GaN, N on the Ga site (N_Ga), charge +3, Cs symmetry, local vibrational mode: the 5th highest of 6, mostly of atoms other than the defect's N, in a phonon gap; r2SCAN (remark: its lab check passed, but had no case like this); ω_harm: 414 cm-1
amorphous phase of In-Ga-Zn-O with 4:1:1 cation stoichiometry, Ga atom (neighbours O at 1.82, 1.83, 1.85 and 1.88 Å; nearest metal In at 3.04 Å), melt-quench model no. 7, without defects; r2SCAN (remark: not checked against measurements; a learned potential made the glass); initial-state Ga 1s binding energy relative to the average for gallium in the defect-free film: -0.35 eV
aqueous cleavage of the Si-O bond of Si-OH at a corner of the cage Si4O6, whose other corners bear H (a cluster model of SiO2) by HF2⁻, 3 extra explicit H2O, [etchant] = 1 M, associative alternative to the lowest pathway found; ωB97M-V/C-PCM//B3LYP-D4 (remark: this method missed its lab check); Δ‡G at 25 °C (greatest increase from the reactants or any preceding local minimum): 43.4 kJ/mol
cubic Sc2O3, N dopant on an O site paired with a N dopant on an O site (N_O–N_O), charge +1, C2 symmetry, local vibrational mode: the only one, mainly a stretch of N-N; PBEsol at r²SCAN's lattice (remark: its lab check passed, but had no case like this); ω_harm: 1133 cm-1
amorphous indium gallium oxide with an atomic In:Ga ratio of 1:2, O atom (neighbours Ga at 1.84 Å (which has 4 O), In at 2.10 Å (6 O), In at 2.16 Å (5 O); 2.51 Å from the defect) at interstitial H (charge -1; as H on metal; nearest metals In at 1.8 Å, In at 1.9 Å, Ga at 2.6 Å, Ga at 3.0 Å and Ga at 3.1 Å); r2SCAN (remark: such values missed their lab check; a learned potential made the glass; usually not the lowest form at this charge; includes a lasting rearrangement of the glass); C_Q (e²qQ/h) of ¹⁷O: 5.12 MHz; quadrupolar asymmetry parameter η_Q: 0.48
the aqueous cleavage of the Si-N bond of Si(NH2)2(OH)-NH2 (a cluster model of silicon nitride) by HO2⁻ (keeping its O-O bond), 3 further explicit waters, etchant at 1 mol/L, an alternative to the lowest path found, associative path; ωB97M-V/C-PCM//B3LYP-D4 (remark: this method missed its lab check; ωB97M-V's Si-N barriers are far below those from measured etch rates); Δ‡G at 25 °C (greatest increase from the reactants or any preceding local minimum): 41.7 kJ/mol
CH3CH2CH3 on η2-CuAl(001), Al/Cu termination, axes chosen so that b < c < a; rev-vdW-DF2; adsorption-induced change in zero-point energy: 0 eV; net adsorbate charge (Bader partitioning of the electron density): -0.07 e; adsorbate-induced work function change, one adsorbate per 1.23 nm²: -0.14 eV; highest harmonic wavenumber of the adsorbate: 2996 cm-1
m-HfO2, Ta dopant on a Hf site paired with a Sr dopant on a Hf site (Ta_Hf–Sr_Hf), charge 0, spin 1/2, about C1 symmetry, nucleus: O with 1 O at 2.08 Å and 4 Hf at 2.19 to 2.46 Å, 2.08 Å from the atom with the most spin; HSE06; isotropic ¹⁷O hyperfine constant A_iso: -81.2 MHz; anisotropic ¹⁷O hyperfine coupling constant b (A∥ = a + 2b): -69.0 MHz; oxygen-17 quadrupole coupling constant (QCC): -6.36 MHz; electric field gradient asymmetry parameter: 0.05; spin density integrated over the atom's Voronoi cell: 0.421 electrons; s-orbital spin population in the atom's PAW sphere: 0.013 electrons
Al substituting for Co at the coincidence interface of Si-terminated CoSi2(111) with Ru(0001), one solute atom per 0.86 nm², matched at 7:13 surface cells, rotated by 5.2°, Ru strained by 2% and 2%; PBEsol (remark: the same calculation in r2SCAN missed its lab check; an idealized interface, with no sites tried inside the Ru; the conductor would break within itself first); solute-induced change in the work of separation per solute atom in the Rice-Wang model, solute on the Ru side after fracture (negative = embrittling): 0.36 eV
C on O's site with added H near the interface of amorphous Al2O3 on β-Ga2O3(-201), interface 1, 3.4 Å deep in β-Ga2O3; HSE06 (remark: one site in one model; a metastable level; the passivant doesn't stay bonded at the defect; includes a wider rearrangement of the stack; an unsure charge correction; this method missed its lab check); E(+5/+4) − E_V(β-Ga2O3): 3.21 eV; E(+4/+3) − E_V(β-Ga2O3): 1.51 eV
SiH2(GeH3)–OH in an aqueous environment, dash indicates the target bond, before onset of attack; ωB97M-V/SMD//B3LYP-D4; Wiberg bond order between the central Si and the leaving O: 0.75; IAO net charge q(Si) of the central atom: 0.92 e; IAO atomic charge on the departing O atom: -0.91 e; highest occupied molecular orbital (HOMO) energy: -9.682 eV; LUMO eigenvalue (state may have diffuse character): 0.951 eV
InP (F-43m), Si on P's site at the In core of the 90° Shockley partial, Burgers vector 1/6⟨112⟩, line along ⟨110⟩, glide plane (111), core structure: glide set, with the double-period reconstruction, one defect per 16.7 Å of line; HSE06 on r²SCAN geometries (remark: the same calculation in r2SCAN missed its lab check in Si; includes the potential of a charged line, which depends on the cell); binding energy to the dislocation, positive if they attract, Fermi level 64% of the way up the gap, charge +1 at the core and -1 in the bulk: 0.70 eV; E_b to the dislocation (q = -1, E_b > 0 attractive): 0.26 eV
amorphous phase of In-Ga-Zn-O with 1:4:1 cation stoichiometry, O atom (of a hydroxyl; neighbours Ga at 1.90 Å (which has 4 O), Ga at 2.05 Å (5 O); H at 0.984 Å; 0.98 Å from the defect) at interstitial H (charge +1; as a hydroxyl; nearest metals Ga at 2.4 Å, Ga at 2.4 Å, Ga at 2.8 Å, Zn at 3.0 Å and Ga at 3.1 Å), 1 eV broadening, energies calibrated against the measured ZnO peak; LAK with a full core hole on r²SCAN geometries (remark: not checked against measurements; a learned potential made the glass); O K-edge peak absorption cross section (single peak): 1.92 Mb
hydrogen diffusion in the Rh lattice; rev-vdW-DF2 (remark: the same calculation in r2SCAN missed its lab check); overall diffusion activation energy (migration plus any defect formation): 0.39 eV
oxygen vacancy (V_O) close to the interface of arsenic-terminated GaAs(001) with Al2O3, 5.9 Å into amorphous Al2O3 from interface 1, the upper As-terminated GaAs(001) face against Al2O3, site bonded to 3 Al; TASK (remark: one site in one model; shallow levels aren't counted); q (E_VBM ≤ E_F ≤ E_CBM, GaAs): 0.00 e
amorphous In-Zn oxide (In:Zn = 5:1), O atom (bonded to 1 In and 2 Zn; 3.80 Å from the defect) at an O vacancy holding one H (charge -1; as H on metal; the missing O was bonded to 4 In; nearest metals In at 1.9 Å, In at 2.0 Å, In at 2.3 Å, In at 2.9 Å and Zn at 3.7 Å); LAK on r²SCAN geometries (remark: such values missed their lab check; a learned potential made the glass; it may ionize in a larger cell; metals trap two of the electrons, and in HSE06 such forms are almost never as stable as charge +1; the sign means little, as η is near 1); C_Q (e²qQ/h) of ¹⁷O: -3.09 MHz
tetragonal Ta4N3 (I4/mmm), neutral N vacancy (V_N), lowest-energy N site, referenced to elemental N; PBEsol on rescaled r²SCAN geometries (remark: not checked against measurements); defect formation energy: 2.0 eV
wurtzite BeO, Br dopant on an O site (Br_O); r²SCAN with HSE06 band edges (remark: a charge may not be stable; such peaks were too low in GaN; this method missed its lab check on levels); emission peak energy for radiative hole capture in charge state 0: 5.90 eV
V_O+N near the interface of Al2O3 and As-terminated In0.5Ga0.5As(001), 1.0 Å deep in a-Al2O3 from interface 1 (top As-terminated (001) surface of In0.5Ga0.5As); HISS (remark: one site in one model; shallow levels aren't counted); q (E_VBM ≤ E_F ≤ E_CBM, In0.5Ga0.5As): -1 e
tetragonal Al2Cu (I4/mcm), substrate-free layer, 3.11 nm thick, parallel to the (110) plane, 29 atomic planes, both surfaces truncated at the Al plane 1.35 Å above the next Al plane, ordered array of 4.9 O adatoms per nm² on the upper surface, current in the [1-1-1] direction at 300 K; RPBE on rescaled r²SCAN geometries (remark: not checked against measurements); width-normalised ballistic conductance for a chemical potential shift of -0.2 eV: 25.4 G₀/nm; width-normalised ballistic conductance for a chemical potential shift of -0.1 eV: 26.5 G₀/nm; width-normalised ballistic conductance for a chemical potential shift of +0.1 eV: 24.9 G₀/nm; width-normalised ballistic conductance for a chemical potential shift of +0.2 eV: 24.2 G₀/nm
MgO, N dopant on an O site paired with a N dopant on an O site (N_O–N_O), ground-state configuration in each charge state; DD-r²SCAN (remark: not checked against measurements); relaxation volume for q = +2, E_F at the VBM: 14.0 Å3; relaxation volume for q = +2, E_F at the CBM: 34.8 Å3
an As vacancy with added F near the interface of Al2O3 on In-terminated InAs(001), 2.0 Å into the InAs from interface 1, the upper cation-terminated (001) face of InAs against Al2O3; HSE06 (remark: one site in one model; a nearby site is lower; a lower state of another sort isn't counted; includes a wider rearrangement of the stack; the defect moves or rebonds away from this site; its depth differs with its charge; not checked against measurements); binding energy of F (positive for bound) referenced to the F interstitial 7.3 Å deep in InAs, E_F at the conduction-band minimum of InAs: 1.16 eV
clean (111) surface of copper, N atom (bonded to 2 C and Zr; N-C 1.45 Å, N-Zr 2.06 Å) of intact adsorbed Zr(NEtMe)4, θ = 0.67 nm⁻²; PBEsol ΔSCF on r²SCAN+rVV10 geometries (remark: not checked against measurements); core-level N 1s binding-energy shift (relative to N bonded to 2 C and Zr in gaseous Zr(NEtMe)4, after adding the adsorbate-free surface's work function): 0.07 eV
a-SiO2 (4.1 OH/nm²), N atom (in C6H18N3Ta; bonded to 2 C and Ta; one of 3 alike) of the adsorbed product of the step O-H* + O-Ta(NMe2)4* → (O)2Ta(NMe2)3* + HNMe2 (earlier: Ta(NMe2)5 binds at O-H and loses NMe2 as HNMe2), θ = 0.69 nm⁻²; r²SCAN ΔSCF on r²SCAN+rVV10 geometries (remark: its lab check passed, but had no case like this; one small patch, and a learned potential made the glass; the surface is metastable, as it has a lower form; the product may have lower forms); E_B(N 1s) (adsorbate-free surface E_vac = 0, calibrated to one experimental line): 403.73 eV